Simulation summary

MoAg intermetallic in P-6m2; PW91; lowest zone-center optical phonon frequency (negative if imaginary): 87.36 1/cm
zinc-blende GaAs in F-43m, biaxially strained by +1.5% in the (110) plane, cell otherwise fixed; bond-order (force field); lowest zone-center optical phonon frequency (negative if imaginary): 294.2 1/cm
NaAgH2O2 in P2_12_12; PBEsol; lowest zone-center optical phonon frequency (negative if imaginary): 46.04 1/cm; mean high-frequency relative permittivity: 4.091; static refractive index n(0) averaged over directions: 2.023
RuPt intermetallic in P4/mmm; RPBE; lowest zone-center optical phonon frequency (negative if imaginary): 148.0 1/cm
HfSnSi2O8 in I-4m2; PBEsol; lowest zone-center optical phonon frequency (negative if imaginary): 134.5 1/cm
Mn2Pt3Ni3 intermetallic in P4mm; MACE-MPA-0 (machine-learned potential); lowest zone-center optical phonon frequency (negative if imaginary): 93.46 1/cm
iridium silicide (Ir2Si) in P6_3/mmc; r2SCAN; lowest zone-center optical phonon frequency (negative if imaginary): -169.7 1/cm
InAlSb2 in P-4m2, at 8 GPa; r2SCAN; lowest zone-center optical phonon frequency (negative if imaginary): 31.26 1/cm